Task: estimate the DD-RSH-CAM result for Ge-site Ta in triclinic Ge4 S3 Se1 [P-1] (ordered-alloy cell, site 2i, S coordination number 3, mean interatomic distance to these S atoms 2.44 Å) (remark: a charge may not be stable).
Answer: highest thermodynamically stable charge state 3 e and lowest value of q among the stable charge states -2 e

Task: estimate the r2SCAN result for Ti-site Os in tetragonal strontium titanium trioxide (total spin moment of 1 μB in the -1 charge state and 0 μB in the -2 charge state) (remark: depends on the cell's size; may include a distortion of the host itself; such values missed their lab check).
Answer: Franck–Condon energy EFC in final charge state -1, from the ground-state geometry of initial charge state -2 0.44 eV, mean number of phonons emitted (Huang–Rhys factor) on relaxing in charge state -1 from the charge -2 geometry 6.6, effective phonon frequency ħΩ for charge state -1 in the -1/-2 configuration coordinate diagram 41 meV, Franck–Condon energy EFC in final charge state -2, from the ground-state geometry of initial charge state -1 0.46 eV, mean number of phonons emitted (Huang–Rhys factor) on relaxing in charge state -2 from the charge -1 geometry 6.9 and effective phonon frequency ħΩ for charge state -2 in the -1/-2 configuration coordinate diagram 42 meV

Q: What does r2SCAN give for a Ga atom (bonded to 4 O; 3.46 Å from the defect) at an O vacancy (charge 0; the missing O was bonded to 1 Ga and 3 Zn; nearest metals Zn at 1.4 Å, Zn at 1.8 Å, Zn at 2.1 Å, Ga at 2.2 Å and Ga at 3.5 Å) in amorphous oxide of Ga and Zn in the atomic ratio 1:1 (remark: not checked against measurements; a learned potential made the glass; with the core hole its sign may differ)?
A: The Ga 1s BE shift (initial state only) vs. mean Ga BE of the defect-free film is 0.36 eV and the initial-state ΔBE(Ga 1s) vs. the same atom without the defect is 0.17 eV.

Q: What does r²SCAN+rVV10 give for the reaction S-S + NH3 → S-NH2 + H-S of one molecule with one S-S bond in amorphous-phase GeS2 (at one 2.05 Å bond picked for a low transition state and for a low product, with the attacked S bonded to 1 S and 1 Ge, and the leaving S to 1 S and 1 Ge at an angle of 104° to the bond) (remark: this method missed its lab check on reaction energies; a learned potential made the glass; other bonds change too)?
A: The Gibbs free energy of reaction at 25 °C with each gas at 1 bar is 0.03 eV, the Gibbs free energy of reaction at 400 °C with each gas at 1 bar is 0.62 eV and the Gibbs free energy of reaction at 900 °C with each gas at 1 bar is 1.37 eV.

Task: estimate the transition-state theory with Eckart tunneling on ωB97M-V//ωB97X-D3(BJ) result for the gas-phase reaction Mo(MeCp)(CO)(NO) + Si(OH)(CH3)(OSiH3)2 → MoH(OSi(CH3)(OSiH3)2)(MeCp)(CO)(NO) (second reactant: a molecular model of a silanol beside a methyl; surface modeled: a low-k organosilicate) (remark: not checked against measurements; overstated, as the saddle lies below the reactants).
Answer: log10 k at 100 °C (high-pressure limit, k in cm³ molecule⁻¹ s⁻¹) -13.4, log10 k at 200 °C (high-pressure limit, k in cm³ molecule⁻¹ s⁻¹) -14.3, log10 k at 300 °C (high-pressure limit, k in cm³ molecule⁻¹ s⁻¹) -14.8 and log10 k at 400 °C (high-pressure limit, k in cm³ molecule⁻¹ s⁻¹) -15.2

Q: What does harmonic transition-state theory on RPBE//rev-vdW-DF2 give for the reaction Ni(EtCp)2* → Ni(cyclo[C(CHCH3)CHCHCHCH])(EtCp)* + H* on Al/Ni-terminated NiAl(110) precovered with 21.9 Ni per nm² (supercell area of 1.64 nm²) (remark: the program warned about an electronic state; may be too fast, as any rise to the separated fragments isn't counted)?
A: The log10 of the forward rate constant in s⁻¹ at 200 °C is 5.7, the log10 of the forward rate constant in s⁻¹ at 300 °C is 7.0, the log10 of the forward rate constant in s⁻¹ at 400 °C is 7.8 and the log10 of the reactive sticking coefficient at 300 °C is -7.6.

Task: estimate the r²SCAN on HSE06 geometries result for a Pt substitutional in germanium (at the measured lattice, charge +1, spin 1/2, about C3v symmetry, nucleus: Ge with 4 Ge at 2.45 Å, 7.97 Å from the atom with the most spin, mean of 3 alike) (remark: sensitive to the k-mesh; rough, as it's sensitive to the k-mesh; the isotropic part lacks core polarization).
Answer: a_iso(⁷³Ge) -8.50 MHz and ⁷³Ge dipolar hyperfine constant T (A∥ = a_iso + 2T) -0.59 MHz

Q: What does harmonic transition-state theory on RPBE//rev-vdW-DF2 give for the decomposition of surface-bound H2O to surface-bound OH and H on Ru(0001) with 2.9 coadsorbed CH2CHCH2 per nm² (supercell area of 1.02 nm²)?
A: The log10 of the reverse rate constant in s⁻¹ at 300 °C, per site at unit coverages is 5.4.

Task: estimate the r²SCAN on r²SCAN+rVV10 geometries result for the reaction Ge-Ge + HF → Ge-F + H-Ge of one molecule with one Ge-Ge bond in amorphous GeSe (mean over 3 typical bonds) (remark: the same calculation in r2SCAN+rVV10 missed its lab check on reaction energies; a learned potential made the glass; many such bonds gave no path).
Answer: reaction energy relative to the gas-phase molecule and the pristine glass (negative = exothermic) 0.39 eV

Q: What does rev-vdW-DF2 give for an ordered monolayer of the alcohol C10H5F17O (R-OH → RO* + ½ H2, R = 1H,1H,2H,2H-perfluorodecyl) on bare Cu(111) (2.6 molecules per nm², 1 per cell) (remark: this kind of calculation missed its lab check)?
A: The monolayer thickness (top atom of the uncoated surface to top atom of the molecules, excluding H) is 11.3 Å.

Q: What does RPBE on rescaled r²SCAN geometries give for Br trapped at a vacancy of N in TaN [P-6m2] (remark: not checked against measurements; the small cell strains the interstitial, raising its energy)?
A: The log10 of the vacancy-to-host-atom ratio at which half of the bromine is trapped at 100 °C is -105.0, the log10 of the vacancy-to-host-atom ratio at which half of the bromine is trapped at 400 °C is -58.0 and the log10 of the vacancy-to-host-atom ratio at which half of the bromine is trapped at 800 °C is -36.2.

Task: estimate the transition-state theory on r²SCAN+rVV10 result for the reaction Si-CH3 + H2S → Si-SH + CH4 of one molecule with one Si-CH3 bond in porous organosilicate glass (SiCOH) with a CH3:Si ratio of 2:3 (Si27C18O45H54 model) (at a typical Si–C linkage of 1.84 Å, target Si bonded to 3 O and 1 C, leaving C to 3 H and 1 Si, with Si–C–X angles of 110°, 111° and 111°) (remark: not checked against measurements; the glass is a bond-switching model; may be several orders of magnitude too high; no tunnelling or back reaction).
Answer: lg k at 25 °C (rate constant k in s⁻¹, reactant molecule already beside the bond) -31.2 and common logarithm of the rate per bond in s⁻¹ at sorption equilibrium with 1 bar of gas at 25 °C -32.6

Q: What does HSE06 on r²SCAN geometries give for an H atom (of a hydroxyl; nearest O at 0.973 and 2.20 Å; its O has Zn at 1.96 Å (which has 5 O), Ga at 2.10 Å (5 O), Zn at 2.40 Å (5 O)) at interstitial H (charge +1; as a hydroxyl; nearest metals Zn at 2.4 Å, Ga at 2.7 Å, Zn at 2.8 Å, Ga at 2.8 Å and Zn at 2.9 Å) in a-InGaZnO4 (low density, 5.53 g/cc) (remark: such values missed their lab check, which had only other elements; a learned potential made the glass)?
A: The NQCC C_Q for ²H is 0.277 MHz and the quadrupolar asymmetry is 0.06.

Task: estimate the r²SCAN+rVV10 result for the band of the Al-O stretch of OH bonded to two Al (mixed with the bend of OH bonded to two Al; 3 modes per cell) at the reacting site after the step O-H* + O-MoF5* → (O)2MoF4* + HF (earlier: MoF6 binds at O-H and loses F as HF) on hydroxylated α-Al2O3(0001) (15.3 bridging OH/nm²) (1.4 nm² surface cell) (remark: not checked against measurements; the product may have lower forms; less sure, as it couples to atoms that were held).
Answer: surface-normal component of the infrared intensity per cell 31 km/mol

Q: What does r²SCAN on HSE06 geometries give for Nb on Hf's site next to Sn on Hf's site in monoclinic HfO2 [P21/c] (charge -2, spin 1/2, about C1 symmetry, nucleus: Hf with 7 O at 2.06 to 2.26 Å, 3.42 Å from the atom with the most spin) (remark: hardly checked against measurements for such a metal; the isotropic part lacks core polarization)?
A: The ¹⁷⁷Hf isotropic hyperfine parameter a_iso is 7.23 MHz and the ¹⁷⁷Hf anisotropic hyperfine parameter b (A∥ = a + 2b) is 0.23 MHz.

Q: What does HSE06 give for Zn on Si's site next to interstitial Co in diamond cubic Si [Fd-3m] (net spin 0 μB at charge +1 and 1 μB at charge 0) (remark: may be a broken-symmetry spin state; the spin is unsure; the carrier changes its orbital on the way; such barriers missed their lab check, and real ones can be far lower)?
A: The ΔEb for e⁻ capture (Marcus), initial charge state +1 is 2.13 eV, the classical hole trapping barrier from configuration-coordinate potential energy curves, defect charge 0 before capture is 0.00 eV and the activation barrier for capture of a hole at charge 0, Marcus model is 0.00 eV.

Task: estimate the r2SCAN result for an O atom (bonded to 2 Ga and 1 Zn at 1.84 to 1.98 Å) in amorphous oxide of Ga and Zn in the atomic ratio 5:1 (sample 7, generated by quenching, no defect introduced) (remark: such values missed their lab check; a learned potential made the glass).
Answer: C_Q (e²qQ/h) of ¹⁷O 5.49 MHz and quadrupolar asymmetry 0.52

Task: estimate the PBE0-D3(BJ)/SMD//B3LYP-D4 result for Si(OSiH3)(OH)2–OSiH3 + H2O (aqueous Si–O cleavage, SiO2 cluster model) (associative pathway in pure water, 4 extra explicit H2O) (remark: this method missed its lab check; in ωB97M-V/SMD it lies below a neighboring minimum, so is no barrier from that side).
Answer: ΔG(separated reactants → H-transfer TS3) at 25 °C 72.9 kJ/mol

Task: estimate the optB88-vdW on rev-vdW-DF2 geometries result for an ordered monolayer of the phosphonic acid C10H6F17O3P (R-PO(OH)2 → RPO3H* + H*, R = 1H,1H,2H,2H-perfluorodecyl, H* on a surface anion) on bare (100)-oriented MgO surface (remark: not checked against measurements; a small difference, which magnifies errors; at one density or more, protons moved, so the layer isn't quite the equation's product; at one density or more, the molecules pull a cation off the surface, and may etch it).
Answer: reaction energy per additional molecule as coverage goes from 3.25 to 3.79 nm⁻² (negative if favourable) -5.7 eV

Task: estimate the LAK on r²SCAN geometries result for an O atom (neighbours Zn at 1.92 Å (which has 4 O), Zn at 1.93 Å (4 O), Zn at 1.96 Å (3 O), Zn at 1.97 Å (4 O); 2.51 Å from the defect) at an O vacancy holding two H (charge 0; as two H on metals; the missing O was bonded to 1 In and 3 Zn; nearest metals In at 2.0 Å, Zn at 2.1 Å, Zn at 2.1 Å, Zn at 2.3 Å and In at 3.3 Å) in amorphous oxide of In and Zn in the atomic ratio 1:3 (remark: such values missed their lab check; a learned potential made the glass).
Answer: C_Q (e²qQ/h) of ¹⁷O -1.03 MHz and quadrupolar asymmetry 0.51

Q: What does transition-state theory on r²SCAN+rVV10 with PBEsol's prefactor give for Hf_1 on W(211) (remark: this method missed its lab check on barriers; the program warned about an electronic state; the slab's magnetism may be an artefact; the prefactor is assumed, and may be tenfold off)?
A: The Γex per path for adatom exchange with a surface atom at 25 °C is 5e-28 s⁻¹, the Γex per path for adatom exchange with a surface atom at 100 °C is 4.5e-20 s⁻¹, the Γex per path for adatom exchange with a surface atom at 250 °C is 5.3e-11 s⁻¹ and the Γex per path for adatom exchange with a surface atom at 400 °C is 5.6e-06 s⁻¹.

Q: What does rev-vdW-DF2 give for the reaction Si2Cl6* → SiCl2SiCl3* + Cl* on Si-terminated CoSi2(111) precovered with 3.4 (Cp) per nm² (1.49 nm² cell) (remark: the surface itself rearranges; the search may have missed a lower arrangement of the layer; the barrier may be too low, as DFT didn't follow the whole path)?
A: The Si–Cl distance in the transition state, breaking bond is 2.80 Å, the absolute value of the transition-state imaginary frequency, frozen slab is 73 cm^-1, the net charge on the adsorbate at the saddle point (Bader partitioning) is -0.78 e and the zero-point energy contribution to the forward activation barrier is -0.05 eV.

Q: What does r²SCAN+rVV10 give for an I atom (bonded to Si) of intact adsorbed SiH2I2 on hydroxylated monoclinic ZrO2(-111), with 4.5 bridging OH per nm² (coverage 0.75 per nm²) (remark: at best metastable, as a reacted form is lower; a bond of the surface opens)?
A: The d(I–Si) is 2.60 Å and the height above the topmost non-hydrogen atom of the adsorbate-free surface is 3.2 Å.

Task: estimate the HISS result for an O vacancy with 2 N in place of 2 O beside it near the interface of HfO2 on Si(001) (located 0.3 Å into the amorphous HfO2 film from interface 1, the upper (001) silicon surface) (remark: one site in one model; shallow levels aren't counted; the defect moves or rebonds away from this site; includes a wider rearrangement of the stack).
Answer: Fermi-level-independent charge state within the band gap of Si 0.00 e

Q: What does rev-vdW-DF2 give for CH3 at Al-terminated TiAl(110) (γ phase) precovered by 17.5 F per nm² (supercell area of 1.37 nm²) (remark: this method missed its lab check on clean surfaces; the surface itself rearranges; the layer rearranges into a lower form than its reference; the layer has a lower arrangement that the search missed; the search may have missed a lower arrangement of the layer; may include a further rebuilding of the surface)?
A: The Ead (negative = bound) is -2.53 eV and the adsorption energy difference from the bare surface (positive if weaker) is -0.66 eV.

Q: What does r²SCAN-D4/SMD//B3LYP-D4 give for the aqueous oxidation of the Ge-Ge bond of Ge(OGeH3)2(GeH3)-GeH3 (a cluster model of germanium under its native oxide) by H2O2 (stepwise oxidative pathway, 1 M etchant, 3 added explicit waters) (remark: this method missed its lab check; the change with temperature is unreliable; ωB97M-V's barriers for Ge and SiGe are far above those from measured etch rates)?
A: The log₁₀(k_TST/s⁻¹) per bond (80 °C, [etchant] = 1 M) is -1.9.

Task: estimate the r²SCAN + one-dimensional multiphonon theory with HSE06 coupling result for Y-site Ge in cubic yttrium sesquioxide [Ia-3] (Y site with O coordination number 6 and average bond distance 2.28 Å, supercell moment 0 μB for charge +1, 1 μB for charge 0) (remark: one charge is never the lowest (negative U); the carrier changes its orbital on the way; one vibration describes it poorly; the host also self-traps holes; such values missed their lab check badly, and real capture can be far faster).
Answer: σp (direct multiphonon, 300 K, q = 0) 1.8e-19 cm²

Q: What does PBEsol + defect scattering theory give for interstitial H next to a vacancy of Ti in TiSi2 [Fddd] (with a the shortest axis and c the longest) (remark: not checked against measurements)?
A: The direction-averaged residual resistivity per atomic percent in the dilute limit is 30.9 μΩ cm per at.%.

Task: estimate the HSE06 result for Si-site Cr in 3C-carborundum (3C polytype, charge 0, spin 1, about Td symmetry, nucleus: Si with 4 C at 1.89 Å, 4.36 Å from the atom with the most spin, mean of 6 alike) (remark: the isotropic part lacks core polarization).
Answer: weakest principal silicon-29 hyperfine coupling -0.24 MHz, intermediate-magnitude principal value of the ²⁹Si hyperfine tensor -0.27 MHz and silicon-29 hyperfine interaction along the principal axis of strongest coupling -0.89 MHz

Q: What does r2SCAN give for O interstitial migration in orthorhombic zirconium disilicide [Cmcm] (rate-limiting transition state for 3D diffusion, O with 1 Si and 2 Zr neighbors)?
A: The minimum O-Si distance is 1.65 Å, the minimum O-Zr distance is 2.11 Å, the separation of the oxygen atom from the closest ideal O-neighboring silicon lattice site is 1.31 Å and the O hop length is 1.69 Å.

Task: estimate the r²SCAN+rVV10//rev-vdW-DF2 result for decomposition of adsorbed RhCl(CO)2 to adsorbed RhCl(CO) and adsorbed CO on Rh(111) with 11.9 preadsorbed Al atoms per nm² (supercell area of 1.01 nm²) (remark: the same calculation in rev-vdW-DF2 missed its lab check on clean surfaces' barriers; the search may have missed a lower arrangement of the layer; the slab's lower magnetic state isn't used).
Answer: Ea,app (from the gas-phase reactant) -3.73 eV and ΔΔE_TS (covered − clean, each vs. gas phase) 0.09 eV

Q: What does r2SCAN give for zinc interstitial in amorphous Ru72B28 (relaxed from the largest voids, site-averaged) (remark: this method missed its lab check; a learned potential made the glass; some hops end in hardly any well; single hops understate the barrier to diffusion)?
A: The Em of the easiest single hop is 1.45 eV.